Calculated properties

compound	case	method	remark	result
amorphous InZnO_x (In/Zn = 5/1)	O atom (bonded to 3 In and 1 Zn; 3.92 Å from the defect) at interstitial H (charge -1; as H on metal; nearest metals In at 1.9 Å, In at 1.9 Å, Zn at 2.8 Å, Zn at 2.9 Å and In at 3.1 Å)	LAK on r2SCAN geometries	such values missed their lab check; a learned potential made the glass; usually not the lowest form at this charge; includes a lasting rearrangement of the glass; the sign means little, as η is near 1	¹⁷O quadrupolar coupling constant C_Q -1.30 MHz
amorphous In-Ga-Zn oxide (In:Ga:Zn = 4:2:3)	O atom (bonded to 2 In, 1 Ga and 1 Zn; 3.92 Å from the defect) at interstitial H (charge +1; as a hydroxyl; nearest metals Zn at 2.3 Å, In at 2.6 Å, In at 2.6 Å, Zn at 2.6 Å and In at 3.0 Å)	HSE06 on r2SCAN geometries	such values missed their lab check; a learned potential made the glass; the structure isn't a minimum in HSE06; includes a lasting rearrangement of the glass	¹⁷O quadrupolar coupling constant C_Q 3.45 MHz
amorphous Ga-Zn oxide (Ga:Zn = 1:1)	O atom (bonded to 2 Ga and 1 Zn; 2.49 Å from the defect) at interstitial H (charge -1; as H on metal; nearest metals Zn at 1.6 Å, Ga at 2.2 Å, Ga at 2.4 Å, Ga at 2.9 Å and Ga at 3.0 Å)	DFT-r2SCAN	such values missed their lab check; a learned potential made the glass; usually not the lowest form at this charge	¹⁷O quadrupolar coupling constant C_Q 4.98 MHz; electric field gradient asymmetry parameter 0.81
amorphous In-Ga oxide (In:Ga = 3:1)	O atom (bonded to 3 In; 3.92 Å from the defect) at interstitial H (charge +1; as a hydroxyl; nearest metals In at 2.4 Å, Ga at 2.7 Å, In at 2.7 Å, In at 2.8 Å and In at 2.9 Å)	HSE06 on r2SCAN geometries	such values missed their lab check; a learned potential made the glass	¹⁷O quadrupolar coupling constant C_Q 4.30 MHz